H-passivated Ge(111) (one H per top Ge atom) in which 4.8 H/nm² have been swapped for F, reaction H(surface) + HF(g) → F(surface) + H2(g), 1.25 nm^2 surface supercell by RPBE//r²SCAN+rVV10 (remark: r2SCAN+rVV10 missed its lab check on metals) → mean reaction energy (from zero up to this coverage) -0.25 eV, mean reaction energy (from 2.4 per nm² up to this coverage) -0.19 eV
Si, fluorine in an interstitial position paired with germanium on a lattice site, net spin moment: 1 μB for charge 0, 0 μB for charge -1, metastable defect configuration for charge -1 by hybrid DFT (HSE06) (remark: one charge is never the lowest (negative U); it has rearranged away from the named sites; the pair isn't bound at some charges; one charge would lose its carrier to a band; such values missed their lab check) → relaxation energy (charge 0, from the geometry of charge -1) 0.18 eV, Huang Rhys factor (charge 0, from the geometry of charge -1) 12, effective phonon energy (charge 0, along the 0/-1 configuration coordinate) 15 meV, relaxation energy (charge -1, from the geometry of charge 0) 0.11 eV, Huang Rhys factor (charge -1, from the geometry of charge 0) 7.4, effective phonon energy (charge -1, along the 0/-1 configuration coordinate) 15 meV
Al8SbAs7 (F-43m), Pd on Al's site, an ordered alloy, on the 16e site with 3 As + 1 Sb neighbours at a mean 2.49 Å by hybrid DFT (HSE06) (remark: less sure for a partly filled d or f shell; a lower state may be missing) → transition level above valence band (+1/0) 0.21 eV, transition level below conduction band (+1/0) 1.46 eV, transition level above valence band (0/-1) 0.91 eV, transition level below conduction band (0/-1) 0.76 eV
aminated monoclinic HfO2(001), with 3.8 bridging NH2 and 3.8 bridging OH per nm², band of the Mo-N stretch of NH bonded to two Hf and Mo (mixed with the skeletal bend at Hf bonded to N and five O; one mode per cell) at the reacting site after the step N-H* + MoO2Cl2 → N-MoO2Cl* + HCl, 1.1 nm² cell by r²SCAN+rVV10 (remark: such values missed their lab check in r2SCAN+rVV10; the product may have lower forms) → harmonic wavenumber 664 cm-1
LaAlO3 in the amorphous state, reaction La-O + H2 → La-H + H-O of one molecule with one La-O bond, for a single typical 2.64 Å bond, target La 7-fold coordinated by O, leaving O attached to 2 Al and 1 La at 92° and 113° to the bond by r²SCAN+rVV10 (remark: barely checked against measurements; a learned potential made the glass; other bonds change too; probably about 0.2 eV too low, to judge by coupled cluster on molecules; the search is unsure in glasses with a metal; the attacked bond doesn't fully break) → transition-state energy (relative to the free gas and the empty glass) 1.85 eV, activation barrier (from the molecule's lowest state beside the bond) 1.73 eV
Zn2SnO4 (P4122), Zr on Zn's site, on the 4a site with 6 O neighbours at a mean 2.13 Å by DD-RSH-CAM → distance from the Zr atom to its nearest neighbour, O (charge +2) 2.01 Å, displacement of the Zr atom from the lattice site (charge +2) 0.06 Å
perovskite SrZrO3 supercell of 8 formula units with 1 Sr replaced by Bi and another 1 by Na, lowest-energy config. found, stress σ = 0, s.g. P1 by r²SCAN+rVV10 (remark: not checked against measurements; functionals give different space groups) → mean bond length of Sr 2.650 Å, shortest bond of Sr 2.469 Å, effective coordination number of Sr 7.7, largest displacement of Sr from its ideal site 0.26 Å, mean bond length of Bi 2.390 Å, shortest bond of Bi 2.274 Å
the aqueous cleavage of the Si-O bond of Si(CF3)(OH)2-OSiH3 (a cluster model of a low-k film or a silane's monolayer) by HF2⁻, 3 further explicit waters, etchant at 1 mol/L, associative path by r²SCAN-D4/SMD//B3LYP-D4 (remark: this method missed its lab check; the change with temperature is unreliable) → log10 of the Eyring rate per bond in s⁻¹ (80 °C, 1 mol/L of etchant) 8.4
amorphous Ga-Zn mixed oxide with a molar Ga-to-Zn ratio of 5:1, Ga atom (bonded to 4 O; 3.67 Å from the defect) at interstitial H (charge -1; as a hydroxyl; nearest metals Ga at 2.4 Å, Ga at 2.5 Å, Ga at 2.5 Å, Ga at 2.7 Å and Ga at 2.9 Å) by LAK on r²SCAN geometries (remark: such values missed their lab check; a learned potential made the glass; metals trap two of the electrons; includes a lasting rearrangement of the glass) → quadrupole coupling C_Q of ⁷¹Ga 12.6 MHz
α-quartz SiO2(10-10) with a vicinal silanol density of 7.6 nm⁻², band of the Si-O stretch of OH bonded to Si (mixed with the motion of the slab's own bonds; bend of OH bonded to Si; the 2nd highest in wavenumber of 3 such; 2 modes per cell) at the reacting site after the step O-H* + HfCl4 → O-HfCl3* + HCl, supercell cross-section 1.3 nm² by DFT-PBEsol (remark: not checked against measurements; the product may have lower forms; less sure, as it couples to atoms that were held; rough, from few k-points) → infrared intensity (per cell, summed over both in-plane directions) 170 km/mol
hydroxylated α-Al2O3(0001) slab bearing 15.3 bridging OH per square nanometer of surface, gain peak (mostly the O-H stretch of hydrogen-bonded OH bonded to two Al; the higher in wavenumber of 2 such) in the infrared difference spectrum (after less before, reacting groups only, field normal to the surface, 20 cm-1 line width) of the step O-SiMe3* + AlMe3 → O-AlMe2* + SiMe4 (earlier: SiMe3(NMe2) binds at O-H and loses NMe2 as HNMe2), supercell cross-section 1.4 nm² by r²SCAN+rVV10 (remark: such values missed their lab check in r2SCAN+rVV10; the product may have lower forms) → harmonic wavenumber 3834 cm-1
Ti-substituted Pca2₁ Hf0.25Zr0.75O2, 3.12% of cation sites, no applied stress, one SQS realization with cell contents Zr24Hf7TiO64 by DFT (r2SCAN) (remark: not checked against measurements) → computed band gap (counting any defect levels) 3.4 eV
4H-SiC (P63mc), Be on Si's site next to Sc on Si's site, 4H polytype, charge -2, spin 1/2, on the hexagonal site of Si and the quasi-cubic site of Si, about Cs symmetry, nucleus: Sc with 5 C at 2.10 to 2.79 Å, part of the defect, 2.11 Å from the atom with the most spin by hybrid DFT (HSE06) (remark: transition-metal guests' couplings missed their lab check) → isotropic ⁴⁵Sc hyperfine coupling a 98.0 MHz, axial ⁴⁵Sc hyperfine coupling b (A∥ = a + 2b) 32.2 MHz
Cu(cod) adsorbed on Al/Cu-terminated θ-CuAl2(101), cod: 1,5-cyclooctadiene by rev-vdW-DF2 (remark: this method missed its lab check) → formation energy (against Cu(s), CH4(g) and H2(g)) 7.47 eV
a shorted capacitor of polar (Pca21) Hf0.5Zr0.5O2 (001) between Mo(110) electrodes, 8 cation planes thick, ordered alloy, bcc Mo strained to fit the film, abrupt single-domain model, polarization counted from cubic fluorite, with W in place of all the outermost cations and 1 O added for each outermost cation at its top interface, polarized toward the top interface by TASK on r²SCAN+rVV10 geometries (remark: not checked against measurements) → shift of the top interface's electron barrier from the stoichiometric interface's 0.18 eV
the reaction chd* → cyclo[CH2CHCHCHCHCH]* + H* on Ir(111) precovered with 3.1 acac per nm², 1.61 nm² cell, acac: acetylacetonate, chd: 1,3-cyclohexadiene by harmonic transition-state theory on RPBE//rev-vdW-DF2 (remark: the layer has a lower arrangement that the search missed; the layer rearranges into a higher form than its reference, and a lower one may exist; the search may have missed a lower arrangement of the layer; may be too fast, as any rise to the separated fragments isn't counted; the reactant is unbound in this method, so this means little) → log10 of the forward rate constant in s⁻¹ (200 °C) -18.7, log10 of the forward rate constant in s⁻¹ (300 °C) -13.8, log10 of the forward rate constant in s⁻¹ (400 °C) -10.3